{"formula": "C3H6N2O", "sg": "I4_1/a", "xc": "r2SCAN+rVV10", "⟨V_Bader⟩(C) [Å^3]": 6.3, "⟨V_Bader⟩(H) [Å^3]": 4.9, "⟨V_Bader⟩(O) [Å^3]": 15.5, "⟨V_Bader⟩(N) [Å^3]": 14.0}
{"formula": "MnMg2Lu3S8", "sg": "R-3m", "xc": "DFT-r2SCAN", "⟨V_Bader⟩(Lu) [Å^3]": 13.5, "⟨V_Bader⟩(Mg) [Å^3]": 6.7, "⟨V_Bader⟩(Mn) [Å^3]": 10.8, "⟨V_Bader⟩(S) [Å^3]": 31.3}
{"formula": "Ti4GeSiN2", "sg": "P-6m2", "xc": "DFT-r2SCAN", "⟨V_Bader⟩(Ti) [Å^3]": 9.2, "⟨V_Bader⟩(Ge) [Å^3]": 20.4, "⟨V_Bader⟩(Si) [Å^3]": 19.9, "⟨V_Bader⟩(N) [Å^3]": 11.3}
{"formula": "CuCeAsH", "sg": "P-3m1", "xc": "DFT-r2SCAN", "⟨V_Bader⟩(Ce) [Å^3]": 20.2, "⟨V_Bader⟩(Cu) [Å^3]": 14.2, "⟨V_Bader⟩(As) [Å^3]": 24.6, "⟨V_Bader⟩(H) [Å^3]": 6.2}
{"formula": "Bi4RhNi2", "sg": "C2/m", "xc": "DFT-r2SCAN", "⟨V_Bader⟩(Ni) [Å^3]": 14.5, "⟨V_Bader⟩(Rh) [Å^3]": 19.0, "⟨V_Bader⟩(Bi) [Å^3]": 26.8}
{"formula": "PbSCNCl", "sg": "Pnma", "xc": "DFT-r2SCAN", "⟨V_Bader⟩(Pb) [Å^3]": 23.0, "⟨V_Bader⟩(C) [Å^3]": 10.9, "⟨V_Bader⟩(N) [Å^3]": 18.3, "⟨V_Bader⟩(S) [Å^3]": 25.2, "⟨V_Bader⟩(Cl) [Å^3]": 28.1}
{"formula": "BeBaP2O7", "sg": "P-1", "xc": "DFT-r2SCAN", "⟨V_Bader⟩(Ba) [Å^3]": 23.6, "⟨V_Bader⟩(Be) [Å^3]": 1.4, "⟨V_Bader⟩(P) [Å^3]": 2.7, "⟨V_Bader⟩(O) [Å^3]": 15.2}
{"formula": "AgGaAl14", "sg": "Amm2", "xc": "DFT-r2SCAN", "⟨V_Bader⟩(Ag) [Å^3]": 21.0, "⟨V_Bader⟩(Ga) [Å^3]": 19.3, "⟨V_Bader⟩(Al) [Å^3]": 15.5}